Q: What does RPBE//rev-vdW-DF2 give for the reaction RhCp(CO)2* + O* → RhCp(CO)* + CO2* on Rh(111) precovered with 5.1 O per nm² (1.57 nm² cell) (remark: the barrier may be too high, as the path starts above the reactants' lowest state; the clean surface's cell may differ in width)?
A: The ΔE$_{TS}$ relative to the clean surface (gas-phase reference for both) is 1.22 eV.

Task: estimate the r²SCAN+rVV10//rev-vdW-DF2 result for the reaction MoH2Cp2* → MoHCp2* + H* on Mo(110) precovered with 4.6 NH per nm² (1.75 nm² cell) (remark: the same calculation in rev-vdW-DF2 missed its lab check on clean surfaces' barriers; the clean surface's value is doubtful).
Answer: ΔE$_{TS}$ relative to the clean surface (gas-phase reference for both) 0.62 eV

Q: What does RPBE//rev-vdW-DF2 give for the reaction RuCp2* → Ru(cyclo[CCHCHCHCH])(Cp)* + H* on Ru(0001) precovered with 7.5 NH per nm² (1.59 nm² cell) (remark: it binds differently on the clean surface)?
A: The ΔE$_{TS}$ relative to the clean surface (gas-phase reference for both) is 0.78 eV.

Task: estimate the rev-vdW-DF2 result for H loss from (CH$_3$)$_3$CN* to give CH$_3$C(CH$_2$)(CH$_3$)N* and H* on the Si-terminated (112) facet of tetragonal-phase MoSi$_2$ already carrying 7.3 N adatoms per nm² (1.24 nm² cell) (remark: this method missed its lab check on clean surfaces' barriers; the layer has a lower arrangement that the search missed; the surface itself rearranges; may include a further rebuilding of the surface).
Answer: ΔE$_{TS}$ relative to the clean surface (gas-phase reference for both) 0.13 eV

Task: estimate the RPBE//rev-vdW-DF2 result for surface dissociation of NO* to N* + O* on Ir(111) precovered by oxygen (9.7 atoms nm⁻²) (1.03 nm² cell) (remark: the barrier may be too high, as the path starts above the reactants' lowest state; the layer rearranges into a higher form than its reference, and a lower one may exist; the search may have missed a lower arrangement of the layer).
Answer: ΔE$_{TS}$ relative to the clean surface (gas-phase reference for both) 1.87 eV

Q: What does r²SCAN+rVV10//rev-vdW-DF2 give for the reaction AlH3(N(CH3)3)* → AlH2(N(CH3)3)* + H* on Al-terminated θ-CuAl2(001) precovered with 8.2 Cl per nm² (1.46 nm² cell) (remark: the same calculation in rev-vdW-DF2 missed its lab check on clean surfaces' barriers; the saddle has no imaginary mode on a rigid slab; the surface itself rearranges; the layer rearranges into a higher form than its reference, and a lower one may exist; it binds differently on the clean surface)?
A: The ΔE$_{TS}$ relative to the clean surface (gas-phase reference for both) is -0.24 eV.

Q: What does rev-vdW-DF2 give for the surface reaction SiH$_2$Cl$_2$(ad) → SiH$_2$Cl(ad) + Cl(ad) on the Si termination of C54-TiSi$_2$(111) in the presence of 8.8 preadsorbed Br atoms per nm² (1.36 nm² cell) (remark: this method missed its lab check on clean surfaces' barriers; the layer has a lower arrangement that the search missed; the surface itself rearranges; counts from the reactant's rearranged layer; the top may be too high, as its layer is in a higher form than the reactant's; the search may have missed a lower arrangement of the layer; may include a further rebuilding of the surface; the layer is metastable; only an estimate, as no saddle converged; it binds differently on the clean surface; the clean surface's value is doubtful)?
A: The ΔE$_{TS}$ relative to the clean surface (gas-phase reference for both) is 2.88 eV.

Q: What does rev-vdW-DF2 give for the reaction Si2H6* → SiH3SiH2* + H* on Si-terminated CoSi2(111) precovered with 5.4 SiCl per nm² (1.12 nm² cell) (remark: this method missed its lab check on clean surfaces' barriers; the clean surface's value is doubtful; it binds differently on the clean surface)?
A: The ΔE$_{TS}$ relative to the clean surface (gas-phase reference for both) is 0.73 eV.